Calculated properties

When the band of the Al-Cl stretch of Cl bonded to Al (one mode per cell) at the reacting site after the step AlCl3 → AlCl2* + Cl* on bare Ru(0001) surface (A_cell = 1.0 nm²) is calculated with r2SCAN+rVV10 (remark: the product may have lower forms), the average bond length for the stretching mode is 2.098 Å and the k∥ (Cartesian, interatomic, along the bond) is 14.3 eV/Å². When an m-HfO2 (-111) slab in vacuum (P21/c, 6 cation layers) (adsorbate-free, 2 Nd substituted for Hf and 1 O removed per 44 Å² cell, Nd one cation layer below the outermost) is calculated with PBEsol on r2SCAN+rVV10 geometries (remark: not checked against measurements), the solution energy (taking up hexagonal Nd2O3 and giving off monoclinic HfO2) is 0.547 eV per Nd and the change in the vacuum level difference across the slab relative to the undoped slab (surface closer to the dopants minus surface farther away) is 0.05 eV. When crystalline InGaZnO4 (R3m) at a substitutional Mg doping level of 3.1×10²¹/cm³ (Zn-site fraction 25%) (crystalline, separate Ga and Zn layers, periodic dopants (q = 0), undoped r2SCAN cell, w/o SOC) is calculated with r²SCAN (remark: not checked against measurements), the number of itinerant carriers in the host bands per dopant is 0.00. We ran PBE0-D3(BJ)//ωB97X-D3(BJ) on the vapor-phase conversion of RhH(CO)3 into RhH2(SiH3)(CO)3 via SiH4 oxidative addition (remark: the same calculation in ωB97M-V missed its lab check on transition metals' reaction enthalpies) and found that its enthalpy of reaction at 298 K is -57.5 kJ mol⁻¹. We ran HSE06 on r2SCAN geometries on a recoiling Hf atom in HfO2 (monoclinic baddeleyite structure, axes a < b < c, β = 99°, bonded to 7 O, 192-atom cell at 0 K, kicked along [1 0.27 -0.19], 39° from pointing at a bonded neighbour, on a line that passes 0.9 Å from the O atom 4.3 Å ahead, one trajectory after a recoil of 11.9 eV) (remark: not checked against measurements; may be off, as a trajectory didn't conserve energy well) and found that its excess potential energy ΔE_pot over the pristine lattice at the trajectory's highest-energy snapshot is 9.86 eV. When the reaction [C6H17N2Si]* + CoCp2 → C5H5* + [C6H17N2Si]Co(C5H5)* (CoCp2 = bis(cyclopentadienyl)cobalt) at a full inhibitor layer of bis(dimethylamino)dimethylsilane (bound by SiMe2(NMe2)2 → SiC6H17N2* + ½ H2; 0.7 per nm²) on bare Co(0001) surface (slab cell with a surface area of 1.47 nm²) is calculated with r2SCAN+rVV10, the atoms-in-molecules (AIM) charge of the reacting N atom at the transition state is -1.52 e. We ran HSE06 on an O dangling bond (backed by one Si) near the interface of SiO2 on Si(001) under 1.5% biaxial tension (at a depth of 5.4 Å in amorphous SiO2 from interface 1) (remark: one site in one model; one charge is only metastable; this method missed its lab check) and found that its ΔQ between the relaxed geometries of charge states 0 and -1 is 2.6 amu^½ Å. We ran r2SCAN ΔSCF on r2SCAN+rVV10 geometries on a C atom (in C2H6Ga; bonded to 3 H and Ga; one of 2 alike) of reacted GaMe3 (split into C2H6Ga (on O) and CH3 (on Si)) on CH3-terminated amorphous SiO2 (4.1 Si-CH3 nm⁻²) (surface coverage 0.69 nm⁻²) (remark: not checked against measurements; one small patch, and a learned potential made the glass; other products may be lower) and found that its shift in carbon 1s binding energy from that of carbon bonded to 3 H and Ga in trimethylgallium vapour is -0.17 eV, its initial-state part of the C 1s shift (relative to C bonded to 3 H and Ga in gaseous GaMe3) is 0.56 eV and its final-state (screening) part of the C 1s shift (relative to C bonded to 3 H and Ga in gaseous GaMe3) is -0.73 eV. We ran r2SCAN+rVV10//rev-vdW-DF2 on adsorbed CH3CHO on Si-terminated CoSi2(111) (remark: the same calculation in rev-vdW-DF2 missed its lab check on binding energies) and found that its harmonic-oscillator adsorption free energy at 10 Pa, 200 °C is 0.10 eV, its harmonic-oscillator adsorption free energy at 10 Pa, 300 °C is 0.38 eV and its harmonic-oscillator adsorption free energy at 10 Pa, 400 °C is 0.66 eV. When rutile-type TiO2 with 2 substitutional Al on the Ti sublattice and 1 vacancy on the O sublattice per 16-formula-unit cell (film orientation: (101), biaxial strain: -1%, space group: P1, configuration: lowest in energy found) is calculated with r2SCAN+rVV10 (remark: not checked against measurements; the rutile cell can't hold a distortion that may lower it; for one orientation of the dopants), the energy cost of straining the stress-free cell is 6.8 meV per formula unit and the in-plane stress (σxx + σyy)/2 (tensile positive) is -3.7 GPa. When a Zn atom (neighbours O at 1.92, 1.93, 2.06 and 2.18 Å; nearest metal Zn at 2.86 Å; 2.28 Å from the defect) at an O vacancy (charge +2; the missing O was bonded to 1 In, 1 Ga and 2 Zn; nearest metals Zn at 2.1 Å, In at 2.2 Å, Zn at 2.3 Å, Ga at 2.6 Å and Ga at 3.6 Å) in a-InGaZnO4 obtained at a quenching rate of 3 K ps⁻¹ is calculated with LAK ΔSCF on r2SCAN geometries (remark: not checked against measurements; a learned potential made the glass; includes a lasting rearrangement of the glass; without the cell's charged background, about 0.2 eV higher per unit of positive charge), the zinc 2p core-level binding energy minus its mean value in the film without defects is 0.56 eV. When a V_Se+V_Se pair on adjacent sites of one surface sublayer in unsupported monolayer 1T-PtSe2 is calculated with r2SCAN+rVV10 (remark: an unsure charge correction; such values missed their lab check), the charge-state transition level (2+/+) referenced to the VBM is -0.56 eV, the charge-state transition level (2+/+) under the CBM is 2.13 eV and the (+2/+1) transition level referenced to vacuum is -6.51 eV.